DFT results

Calculations on a Zn atom (bonded to 4 O; 2.38 Å from the defect) at interstitial H (charge -1; as a hydroxyl; nearest metals Zn at 2.4 Å, Zn at 2.4 Å, In at 2.6 Å, In at 2.7 Å and Zn at 2.7 Å) in amorphous oxide of In and Zn in the atomic ratio 1:2 with HSE06 on r2SCAN geometries (remark: such values missed their lab check; a learned potential made the glass; it may ionize in a larger cell; metals trap two of the electrons, and in HSE06 such forms are almost never as stable as charge +1; includes a lasting rearrangement of the glass) yield a quadrupole coupling C_Q of ⁶⁷Zn of -22.6 MHz.

With LAK on r2SCAN geometries, we obtain for a Zn atom (bonded to 4 O at 1.88 to 2.02 Å) in amorphous oxide of In and Zn in the atomic ratio 1:3 (defect-free, quenched sample 5) (remark: such values missed their lab check; a learned potential made the glass) a quadrupole coupling C_Q of ⁶⁷Zn of 24.5 MHz.